First-principles data

crystal & space group & system & functional & magnetization M [μB per atom] \\
\hline
rhombohedral CrFrSe2 & R3m & (11-20)-oriented surface, 3.9 Å slab & DFT (PBEsol) & 0.75 \\
hexagonal Co5Mo & P-62m & (10-10)-oriented surface, 15.1 Å slab & HSE06 hybrid DFT & 1.53 \\